Formula  Case  Functional  Remark  Result
BF2-OSi(OH)3 + H3PO4 reaction in water (B–O cleavage, borosilicate glass cluster model)  3 extra explicit H2O, [etchant] = 1 M, associative pathway  ωB97M-V/C-PCM//B3LYP-D4  this method missed its lab check; the change with temperature is unreliable; rough, as its top isn't a saddle  decadic logarithm of the Eyring–Polanyi rate per bond in s⁻¹ at 80 °C with etchant at 1 mol dm⁻³ 1.5; decadic logarithm of the Eyring–Polanyi rate per bond in s⁻¹ at 160 °C with etchant at 1 mol dm⁻³ 3.4
aqueous-phase Si–H bond breaking induced by F⁻ in the Si(SiH3)F2–H cluster representing Si  3 extra explicit H2O, [etchant] = 1 M, associative pathway  ωB97M-V/C-PCM//B3LYP-D4  this method missed its lab check; the change with temperature is unreliable  decadic logarithm of the Eyring–Polanyi rate per bond in s⁻¹ at 80 °C with etchant at 1 mol dm⁻³ -0.6